Simulation summary

La₂IrGa₇ in P4̄m2 was studied in r2SCAN, where its average QTAIM charge of La equals 1.48 e, its average QTAIM charge of Ir equals -1.37 e and its average QTAIM charge of Ga equals -0.23 e.